formula; space group; system; theory; remark; result
BaAu; Pm-3m; -; N12-SX; doubtful: it includes the strain energy of another functional's geometry; energy difference ΔE with respect to the Pnma phase 32.09 meV atom⁻¹
tetragonal MnNRhSr2; P4/mmm, tetragonal; -; r2SCAN; -; "density of states within about 0.2 eV of the Fermi energy 0.547 states/eV per atom; spin polarisation near the Fermi level -17.71 %; G_Hill 34.04 GPa; Hill-averaged Young's modulus 86.35 GPa; elastic stiffness c11 102.4 GPa; elastic stiffness c12 11.11 GPa"
orthorhombic MoNb; Cmmm, orthorhombic; -; r2SCAN; -; formation enthalpy -0.09 eV per atom
Cs2KRbMg2Cd2Sb4; Fmm2; -1.2% uniaxial strain along [100]; r2SCAN; -; "m_h* (harmonic average over directions) 0.417 m0; strain-induced change in total energy 0.741 meV atom⁻¹; uniaxial tensile stress (negative in compression) -0.558 GPa"
GdCuIn; P-62m; -; PBEsol; -; formation enthalpy -0.44 eV per atom
monoclinic AsCa2O6Ru; C2/m, monoclinic; -; MACE-MPA-0 (machine-learned potential); -; lowest Γ-point phonon frequency excluding acoustic modes (imaginary reported as negative) 101.0 cm-1
AlB6P7; R3; -; PBEsol; -; m_e* 0.33 m0
hexagonal RuSc6Se2; P-62m, hexagonal; -; MACE-MPA-0 (machine-learned potential); -; formation enthalpy -0.85 eV per atom
orthorhombic Co2NiPtRu4; Amm2, orthorhombic; -; HSE06; doubtful: the cell isn't fully relaxed; computed bandgap 0.00 eV
Ta3Pb; I-42m; -4.5% biaxial strain in the (110) plane; r2SCAN; -; ε_⊥ (normal to the (110) plane) 6.406 %
orthorhombic FeHf2Ir3; Cmmm, orthorhombic; [001] axis strained by +1.5%, remaining dimensions unchanged; PBEsol; -; "density of states within about 0.2 eV of the Fermi energy 0.783 states/eV per atom; spin polarisation near the Fermi level -36.50 %; largest local magnetic moment (spin contribution) 2.094 μB; strain-induced change in total energy 3.962 meV atom⁻¹; uniaxial tensile stress (negative in compression) 5.303 GPa"
monoclinic F6InPd; P21/c, monoclinic; -; PBEsol; -; formation enthalpy -1.84 eV per atom
trigonal Ba3CaGe2O8; P-3m1, trigonal; -; PBEsol; -; "G_Hill 43.59 GPa; Hill-averaged Young's modulus 111.1 GPa; elastic stiffness c11 134.8 GPa; elastic stiffness c12 49.13 GPa; elastic stiffness c13 45.03 GPa"
tetragonal Ag2HfMgSe4; I-4, tetragonal; -; HSE06; -; volume 27.6 Å^3/atom
α-BeCl2; Ibam; -; HSE06@PBE; -; computed bandgap 7.86 eV
trigonal HfS3TeV; P3m1, trigonal; +3% biaxial strain parallel to (0001); rev-vdW-DF2; -; magnetization M 0.19 Bohr magnetons per atom
orthorhombic N4Nb2TaV; Pmm2, orthorhombic; -; r2SCAN; -; "cell length a 2.909 Å; lattice constant b 5.654 Å; unit-cell edge length c 5.020 Å; calculated density 9.525 g/cc; avg. NN distance r_NN 2.172 Å; distance from vanadium to the closest atom in its first coordination shell 2.151 Å"
hexagonal CoLa6Sn2; P-62m, hexagonal; +1.5% biaxial strain parallel to (0001); AM05; -; density of states within about 0.2 eV of the Fermi energy 1.412 states/eV per atom
ScIrCoGe; F-43m; at 10 GPa; r2SCAN; -; "cell length a 6.032 Å; calculated density 11.16 g/cc; avg. NN distance r_NN 2.612 Å; distance from germanium to the closest atom in its first coordination shell 2.612 Å; largest Ge–ligand distance in the first coordination shell 2.612 Å; volumetric change -4.959 %"
monoclinic F6HgMn; C2/m, monoclinic; -; rev-vdW-DF2; -; volume 12.9 Å^3/atom
monoclinic Al2In2Se3Te; Pm, monoclinic; -; DSH; -; computed bandgap 1.74 eV
orthorhombic ordered Hf0.25Ti0.75C; Pmmm, orthorhombic; -; r2SCAN; -; formation enthalpy -0.19 eV per atom
tetragonal MnPt6Zn; P4/mmm, tetragonal; -; SevenNet-0 (machine-learned potential); -; "G_Hill 41.53 GPa; Hill-averaged Young's modulus 117.0 GPa; elastic stiffness c11 250.0 GPa; elastic stiffness c12 199.2 GPa; elastic stiffness c13 194.1 GPa; elastic stiffness c33 246.0 GPa"
monoclinic HfO4Sn; Cc, monoclinic; -; LDA+U; doubtful: it relaxed to a cell whose proportions differ from the given one's by over 8%; m_e* 0.91 m0
trigonal Al3SSe2; P3m1, trigonal; -; r2SCAN+D3(BJ); -; m_e* 0.54 m0
hexagonal phosphorus trifluoride; P63, hexagonal; at a pressure of 3 GPa; HSE06+D3(BJ); -; computed lowest direct bandgap 7.520 eV
trigonal Au3CuNi2Sn6; P-31c, trigonal; at a pressure of 12 GPa; r2SCAN; -; volumetric change -8.679 %
InSb; Cmcm; at 4 GPa; AM05; -; density of states within about 0.4 eV of the Fermi energy 0.363 states/eV per atom
monoclinic AlAs7Ga6InSb; Cm, monoclinic; [001] axis strained by -1.5%, remaining dimensions unchanged; r2SCAN; -; "avg. NN distance r_NN 2.464 Å; distance from antimony to the closest atom in its first coordination shell 2.581 Å; largest Sb–ligand distance in the first coordination shell 2.731 Å"
tetragonal BeCd4S5; I-4m2, tetragonal; -; r2SCAN; -; lowest Γ-point phonon frequency excluding acoustic modes (imaginary reported as negative) 39.60 cm-1
tetragonal Br2Ca3ClP; P4/mmm, tetragonal; -; HSE06; -; "computed lowest direct bandgap 2.612 eV; m_h* (harmonic average over directions) 0.455 m0"
Ni2Ag2In5Bi; P3m1; at 1.5 GPa; r2SCAN; -; volumetric change -2.120 %